DFT results

HSE06 run on Li2SrP2O7 (R32) finished: calculated band gap = 6.82 eV
HSE06 run on Tl2OsCl6 (C2/m) finished: calculated band gap = 1.37 eV
r²SCAN run on CaY2AgAu2Al3 (Amm2) finished: calculated band gap = 0.00 eV
HSE06 run on BiTa2O6F (Imma) finished: calculated band gap = 3.78 eV
r2SCAN+U run on Rb2BaPuF8 (I-4m2) finished: calculated band gap = 2.53 eV
HSE06 run on Li2MnAlS4 (P2/m) finished: calculated band gap = 0.66 eV
HSE06 run on ScAmO3 (Pnma) finished: calculated band gap = 2.87 eV
HSE06 run on MnHf3Se8 (R-3m) finished: calculated band gap = 0.00 eV
r²SCAN run on GdCuIn (P-62m) finished: calculated band gap = 0.00 eV
r2SCAN+U run on NaCeSnCl6 (P-31c) finished: calculated band gap = 2.12 eV
HSE06 run on Ag2GeF6 (P21/c) finished: calculated band gap = 4.22 eV
HSE06 run on C7H4N2O2Se (P21) finished: calculated band gap = 2.96 eV
HSE06 run on FrCl4 (P1) finished: calculated band gap = 3.03 eV
HSE06 run on Na2NiGaO4 (P2/m) finished: calculated band gap = 1.92 eV
r2SCAN+rVV10 run on BiIn2GaS6 (C2/c) finished: calculated band gap = 1.70 eV
HSE06 run on LiDySn (P63mc) (remark: 4f levels left out) finished: calculated band gap = 0.00 eV